Relaxed structures from a DFT study of these cases:
- MoO2Cl2 adsorbed on a full inhibitor layer of p-toluidine (bound by toluidine → C7H8N* + ½ H2; 5.6 per nm²) on bare TiN(100)
- the reaction MoO2Cl2 → MoO2Cl* + Cl* at a full inhibitor layer of p-toluidine (bound by toluidine → C7H8N* + ½ H2; 5.6 per nm²) on bare TiN(100)
- the reaction [C7H8N]* + MoO2Cl2 → Cl* + [C7H8N]MoO2Cl at a full inhibitor layer of p-toluidine (bound by toluidine → C7H8N* + ½ H2; 5.6 per nm²) on bare TiN(100)
- MoO2Cl2 adsorbed on a full inhibitor layer of p-toluidine (bound by toluidine → C7H8N* + ½ H2; 5.6 per nm²), less one molecule per cell, on bare TiN(100)
- the reaction MoO2Cl2 → MoO2Cl2* (between the inhibitors) at a full inhibitor layer of p-toluidine (bound by toluidine → C7H8N* + ½ H2; 5.6 per nm²), less one molecule per cell, on bare TiN(100)
- the reaction [C7H8N]* + MoO2Cl2 → Cl* + [C7H8N]MoO2Cl at a full inhibitor layer of p-toluidine (bound by toluidine → C7H8N* + ½ H2; 5.6 per nm²), less one molecule per cell, on bare TiN(100)

They can include metastable forms and reference structures, such as a clean host or a free molecule. Learned potentials proposed many of the starting structures, and made any amorphous part.

A slab (C56ClH64N88Ti80), relaxed in r2SCAN+rVV10 with the first 80 atoms held:
289
Lattice="13.3585 0 0 0 13.3585 0 0 0 32.5" pbc="T T F"
N 0 0 6
N 6.679 0 6
Ti 4.676 0.668 6
Ti 11.355 0.668 6
N 2.672 1.336 6
N 9.351 1.336 6
Ti 0.668 2.004 6
Ti 7.347 2.004 6
N 5.343 2.672 6
N 12.023 2.672 6
Ti 3.34 3.34 6
Ti 10.019 3.34 6
N 1.336 4.008 6
N 8.015 4.008 6
Ti 6.011 4.676 6
Ti 12.691 4.676 6
N 4.008 5.343 6
N 10.687 5.343 6
Ti 2.004 6.011 6
Ti 8.683 6.011 6
N 0 6.679 6
N 6.679 6.679 6
Ti 4.676 7.347 6
Ti 11.355 7.347 6
N 2.672 8.015 6
N 9.351 8.015 6
Ti 0.668 8.683 6
Ti 7.347 8.683 6
N 5.343 9.351 6
N 12.023 9.351 6
Ti 3.34 10.019 6
Ti 10.019 10.019 6
N 1.336 10.687 6
N 8.015 10.687 6
Ti 6.011 11.355 6
Ti 12.691 11.355 6
N 4.008 12.023 6
N 10.687 12.023 6
Ti 2.004 12.691 6
Ti 8.683 12.691 6
Ti 0 0 8.112
Ti 6.679 0 8.112
N 4.676 0.668 8.112
N 11.355 0.668 8.112
Ti 2.672 1.336 8.112
Ti 9.351 1.336 8.112
N 0.668 2.004 8.112
N 7.347 2.004 8.112
Ti 5.343 2.672 8.112
Ti 12.023 2.672 8.112
N 3.34 3.34 8.112
N 10.019 3.34 8.112
Ti 1.336 4.008 8.112
Ti 8.015 4.008 8.112
N 6.011 4.676 8.112
N 12.691 4.676 8.112
Ti 4.008 5.343 8.112
Ti 10.687 5.343 8.112
N 2.004 6.011 8.112
N 8.683 6.011 8.112
Ti 0 6.679 8.112
Ti 6.679 6.679 8.112
N 4.676 7.347 8.112
N 11.355 7.347 8.112
Ti 2.672 8.015 8.112
Ti 9.351 8.015 8.112
N 0.668 8.683 8.112
N 7.347 8.683 8.112
Ti 5.343 9.351 8.112
Ti 12.023 9.351 8.112
N 3.34 10.019 8.112
N 10.019 10.019 8.112
Ti 1.336 10.687 8.112
Ti 8.015 10.687 8.112
N 6.011 11.355 8.112
N 12.691 11.355 8.112
Ti 4.008 12.023 8.112
Ti 10.687 12.023 8.112
N 2.004 12.691 8.112
N 8.683 12.691 8.112
N 0.001 0.004 10.239
Ti 4.685 0.669 10.246
Ti 11.352 0.672 10.245
N 9.35 1.335 10.25
Ti 0.676 2.005 10.229
Ti 7.352 2.011 10.238
N 5.346 2.671 10.239
Ti 3.341 3.325 10.238
Ti 10.026 3.351 10.245
N 1.332 4.007 10.235
Ti 12.658 4.64 10.223
Ti 5.99 4.679 10.232
Ti 2.039 5.995 10.231
Ti 8.69 5.959 10.217
N 0.01 6.673 10.245
N 6.683 6.676 10.235
Ti 11.353 7.325 10.207
Ti 4.671 7.356 10.224
N 2.67 8.016 10.233
N 9.342 8.011 10.243
Ti 0.683 8.72 10.221
Ti 7.314 8.692 10.222
N 12.024 9.349 10.233
Ti 3.346 10.019 10.234
Ti 10.027 10.051 10.211
N 8.013 10.684 10.237
Ti 6.013 11.359 10.245
Ti 12.701 11.363 10.226
N 4.01 12.027 10.242
Ti 2.008 12.692 10.234
Ti 8.672 12.684 10.246
N 6.681 0.001 10.266
N 2.676 1.334 10.257
N 12.018 2.661 10.255
N 8.011 4.001 10.251
N 4.01 5.341 10.254
N 10.688 5.34 10.27
N 5.339 9.357 10.255
N 1.341 10.694 10.253
N 10.689 12.028 10.263
Ti 0 0.006 12.229
Ti 9.358 1.326 12.244
Ti 5.344 2.677 12.237
Ti 1.34 3.997 12.229
Ti 6.676 6.684 12.22
Ti 13.341 6.679 12.222
Ti 2.666 8.02 12.226
Ti 9.369 8.008 12.219
Ti 12.037 9.347 12.218
Ti 8.006 10.664 12.235
Ti 4.011 12.019 12.237
N 0.666 2.007 12.309
N 7.352 2.019 12.313
N 3.337 3.333 12.337
N 10.009 3.333 12.31
N 5.996 4.691 12.318
N 12.708 4.674 12.326
N 2.006 6.004 12.346
N 8.673 6.013 12.322
N 4.676 7.363 12.293
N 11.366 7.38 12.274
N 7.356 8.67 12.346
N 3.33 10.026 12.318
N 9.998 9.978 12.292
N 12.713 11.354 12.324
N 2.007 12.698 12.319
N 4.687 0.665 12.354
N 11.356 0.664 12.357
Ti 10.696 5.366 12.442
N 0.666 8.668 12.35
N 6.008 11.344 12.357
N 8.689 12.678 12.366
Ti 10.676 11.958 12.52
Ti 6.688 0.036 12.591
Ti 2.651 1.34 12.563
Ti 12.007 2.669 12.571
Ti 8.014 4.029 12.557
Ti 4.009 5.367 12.552
Ti 5.332 9.35 12.562
Ti 1.332 10.704 12.568
H 2.002 7.003 14.399
N 10.829 11.539 14.446
N 6.825 0.189 14.548
N 2.511 1.264 14.511
H 4.993 2.182 14.455
N 11.91 2.839 14.492
H 1.809 3.883 14.47
N 7.935 3.963 14.489
N 4.205 5.484 14.518
H 7.613 6.651 14.508
N 5.183 9.174 14.508
N 1.436 10.688 14.526
H 8.148 11.115 14.551
H 4.793 11.842 14.617
H 10.39 0.64 14.72
H 12.441 3.674 14.732
H 11.796 11.653 14.746
H 0.077 13.044 14.677
H 2.761 0.337 14.85
H 8.072 3.003 14.804
H 5.03 4.985 14.847
Cl 10.903 5.85 14.753
H 5.289 8.197 14.779
H 2.06 9.934 14.809
H 7.503 12.879 14.906
C 5.416 1.977 15.436
C 1.638 3.359 15.411
C 2.428 6.905 15.392
C 7.565 6.167 15.481
C 8.698 10.937 15.475
C 10.097 11.063 15.501
C 4.608 11.307 15.546
C 6.332 0.93 15.603
C 10.408 1.281 15.596
C 2.051 2.028 15.557
C 11.181 2.451 15.588
C 7.769 4.779 15.581
C 3.571 6.104 15.571
C 4.822 9.92 15.606
C 0.217 12.511 15.617
C 0.956 11.317 15.653
H 4.152 3.433 16.34
H 0.803 5.099 16.322
H 0.834 8.01 16.281
C 4.897 2.668 16.518
C 1.133 4.081 16.481
C 1.742 7.444 16.469
H 7.304 8.029 16.497
C 7.423 6.955 16.611
H 6.889 10.734 16.593
C 7.971 10.737 16.641
H 4.189 13.105 16.612
H 12.536 0.663 16.706
C 10.73 10.743 16.723
C 4.307 12.031 16.688
C 9.836 0.824 16.777
C 11.25 3.193 16.786
H 11.792 4.128 16.787
H 11.812 10.718 16.76
C 13.077 13.088 16.775
H 9.334 13.224 16.773
C 6.688 0.62 16.931
C 2.004 1.498 16.86
C 7.819 4.228 16.871
C 4.02 5.935 16.898
H 4.855 8.242 16.942
C 4.697 9.31 16.866
C 1.211 10.776 16.929
H 2.327 0.477 17.014
H 7.987 3.162 16.974
H 1.843 9.9 16.999
H 4.924 5.364 17.079
H 7.336 13.133 17.111
C 5.263 2.365 17.828
C 1.063 3.535 17.76
C 2.166 7.24 17.781
C 1.534 2.234 17.927
C 10.654 2.736 17.942
C 7.47 6.398 17.892
C 8.601 10.615 17.879
C 9.999 10.551 17.878
C 4.198 11.424 17.942
C 6.166 1.318 18.004
C 9.955 1.527 17.973
C 7.675 5.023 17.992
C 3.322 6.475 17.964
C 4.398 10.046 17.998
C 13.289 12.516 18.026
C 0.706 11.358 18.076
H 13.346 5.204 18.589
H 0.434 8.162 18.663
H 10.733 3.331 18.847
H 3.727 3.534 18.765
H 10.527 10.375 18.811
H 1.516 1.779 18.913
C 0.53 4.317 18.921
C 1.44 7.846 18.943
H 6.456 1.03 19.009
C 4.715 3.131 18.992
H 7.734 4.562 18.974
H 3.693 6.303 18.971
H 4.315 9.532 18.952
H 6.856 10.122 19.041
H 0.929 10.905 19.037
H 3.029 12.884 19.008
H 8.956 0.021 19.134
H 12.503 0.824 19.124
C 7.322 7.248 19.115
H 6.432 7.88 19.057
H 5.365 3.977 19.244
H 8.178 7.916 19.235
C 7.809 10.637 19.152
C 3.885 12.223 19.169
C 9.363 1.026 19.254
H 1.967 8.732 19.316
C 12.716 13.123 19.269
H 7.572 11.667 19.442
H 13.215 3.707 19.528
H 11.771 12.639 19.539
H 4.727 12.861 19.454
H 8.556 1.68 19.6
H 1.34 4.656 19.576
H 1.362 7.145 19.777
H 4.638 2.5 19.88
H 7.245 6.634 20.014
H 8.361 10.187 19.979
H 3.654 11.572 20.014
H 10.11 0.994 20.051
H 0.036 13.01 20.118

A molecule (C7ClH8MoNO2), relaxed in r2SCAN+rVV10:
20
C7ClH8MoNO2
C -0.847 0.909 3.227
C -0.526 0.401 1.854
C -0.906 -0.884 1.461
C -0.604 -1.37 0.202
C 0.099 -0.575 -0.71
N 0.401 -1.071 -1.979
C 0.492 0.709 -0.328
C 0.173 1.183 0.934
H -0.258 0.387 3.986
H -0.634 1.974 3.316
H -1.898 0.75 3.472
H -1.454 -1.513 2.154
H -0.918 -2.367 -0.087
H 0.119 -2.039 -2.096
H 1.041 1.339 -1.019
H 0.482 2.184 1.214
Mo 1.032 -0.186 -3.586
O 0.412 1.386 -3.604
O 0.488 -1.098 -4.899
Cl 3.308 -0.117 -3.514
